With HSEsol, we obtain for Hf_Zr in hexagonal Ru1 V3 Zr2 (P6₃/mmc) (substitution level 1/12) a density of states within about 0.4 eV of the Fermi energy of 0.686 states/eV per atom.
With r2SCAN+SOC, we obtain for a neutral Ti vacancy in Sr3ScTi2O9 (P-3m1) (30-atom cell) a density of states within about 0.4 eV of the Fermi energy of 0.818 states/eV per atom.